First-principles data

crystal, symmetry, method, result
α-sodium molybdate, -, "the study of doping limits (r²SCAN, against HSE06's band edges)", p-type doping limit above the valence-band top 1.34 eV
Na6O2IBr, Fm-3m, "the study of doping limits (r²SCAN+rVV10, against HSE06's band edges)", p-type doping limit above the valence-band top 0.48 eV; n-type doping limit below the conduction-band bottom -0.53 eV
Ba2HfTiO6, Fm-3m, "the study of doping limits (r²SCAN, against HSE06's band edges)", p-type doping limit above the valence-band top 0.86 eV; n-type doping limit below the conduction-band bottom -0.55 eV
monoclinic Cu6Sn2SiS9, No. 5, "the study of doping limits (r²SCAN+rVV10, against HSE06's band edges)", p-type doping limit above the valence-band top -0.28 eV
ZnIn2SnN4, Pmn21, "the study of doping limits (r²SCAN, against HSE06's band edges)", p-type doping limit above the valence-band top 1.35 eV; n-type doping limit below the conduction-band bottom -1.04 eV
tetragonal Li2MgGeSe4, No. 121, "the study of doping limits (r²SCAN+rVV10, against HSE06's band edges)", p-type doping limit above the valence-band top 0.85 eV; n-type doping limit below the conduction-band bottom 1.10 eV; lower doping limit 0.85 eV
monoclinic NaCu3Zr2O6, No. 12, "the study of doping limits (r²SCAN, against HSE06's band edges)", p-type doping limit above the valence-band top 0.12 eV; n-type doping limit below the conduction-band bottom 1.94 eV
tetragonal CuAlI4, No. 82, "the study of doping limits (r²SCAN+rVV10, against HSE06's band edges)", p-type doping limit above the valence-band top -0.06 eV; n-type doping limit below the conduction-band bottom 2.34 eV